Calculated properties

## clean Cu(111), surface Cu atom (bonded to 9 Cu, and to Si of the adsorbate; level with the adsorbate-free surface's top heavy atom) beside reacted SiCl4 (split into Cl3Si (on Cu) and Cl (on Cu)), coverage 1.14 per nm²
r²SCAN+rVV10 results
remark: other products may be lower
shortest Cu-Cu bond distance: 2.46 Å
max. Cu-Cu bond distance: 2.54 Å
d(Cu–Si_ads): 2.22 Å